[DFT (r2SCAN)] LaY2Sc2 (P4/mbm): mean Bader atomic volume of lanthanum = 32.0 Å^3, mean Bader atomic volume of yttrium = 30.5 Å^3, mean Bader atomic volume of scandium = 29.4 Å^3
[DFT (r2SCAN)] monoclinic FeAsTe (P21, monoclinic): mean Bader atomic volume of iron = 11.4 Å^3, mean Bader atomic volume of arsenic = 19.3 Å^3, mean Bader atomic volume of tellurium = 23.2 Å^3
[DFT (r2SCAN)] Ca3Pt4Sn4 (I-43m): mean Bader atomic volume of calcium = 16.2 Å^3, mean Bader atomic volume of platinum = 29.4 Å^3, mean Bader atomic volume of tin = 26.0 Å^3
[r2SCAN+U] triclinic Cu6MgOF11 (P1, triclinic): mean Bader atomic volume of copper = 10.3 Å^3, mean Bader atomic volume of magnesium = 4.8 Å^3, mean Bader atomic volume of oxygen = 11.5 Å^3, mean Bader atomic volume of fluorine = 12.9 Å^3
[DFT (r2SCAN)] monoclinic YPd3P2 (yttrium palladium phosphide) (C2/m, monoclinic): mean Bader atomic volume of yttrium = 14.9 Å^3, mean Bader atomic volume of palladium = 16.7 Å^3, mean Bader atomic volume of phosphorus = 16.8 Å^3
[DFT (r2SCAN)] Y2IrAuC (P4/mmm): mean Bader atomic volume of yttrium = 14.8 Å^3, mean Bader atomic volume of iridium = 24.2 Å^3, mean Bader atomic volume of gold = 30.5 Å^3, mean Bader atomic volume of carbon = 11.8 Å^3
[DFT (r2SCAN)] orthorhombic EuZrSe3 (europium zirconium selenide) (Pnma, orthorhombic): mean Bader atomic volume of europium = 20.5 Å^3, mean Bader atomic volume of zirconium = 13.5 Å^3, mean Bader atomic volume of selenium = 30.9 Å^3
[DFT (r2SCAN)] hexagonal Mg-Cu-Zn compound Mg2Cu3Zn (P63/mmc, hexagonal): mean Bader atomic volume of magnesium = 6.2 Å^3, mean Bader atomic volume of copper = 18.7 Å^3, mean Bader atomic volume of zinc = 17.7 Å^3
[DFT (r2SCAN)] Ba2SrZn2 (P4/mbm): mean Bader atomic volume of barium = 34.5 Å^3, mean Bader atomic volume of strontium = 36.1 Å^3, mean Bader atomic volume of zinc = 44.5 Å^3
[DFT (r2SCAN)] SrNiRhSb2 (P4/nmm): mean Bader atomic volume of strontium = 18.7 Å^3, mean Bader atomic volume of nickel = 16.5 Å^3, mean Bader atomic volume of rhodium = 22.4 Å^3, mean Bader atomic volume of antimony = 25.1 Å^3
[DFT (r2SCAN)] monoclinic Sr-Cu-Au compound Sr2CuAu2 (C2/m, monoclinic): mean Bader atomic volume of strontium = 20.4 Å^3, mean Bader atomic volume of copper = 20.9 Å^3, mean Bader atomic volume of gold = 34.5 Å^3
[DFT (r2SCAN)] orthorhombic Nb3SnH2 (niobium tin hydride) (Ama2, orthorhombic): mean Bader atomic volume of niobium = 15.9 Å^3, mean Bader atomic volume of tin = 22.8 Å^3, mean Bader atomic volume of hydrogen = 4.7 Å^3